DFT results

Within r²SCAN+rVV10, the reaction MoO2Br2 → MoO2Br* + Br* (with one of the surface's O pulled off it and onto the Mo in the product's settled form) on wurtzite CoO(0001) with 5.7 bridging OH per nm² (a model of native cobalt oxide) (1.40 nm² of surface per supercell) (remark: an unconfirmed saddle) is found to have a Bader charge of the reacting Co atom at the transition state of 1.29 e, a Bader charge of the reacting O atom at the transition state of -1.19 e, a Bader charge of the reacting Mo atom at the transition state of 2.47 e and a Bader charge of the reacting Br atom at the transition state of -0.61 e.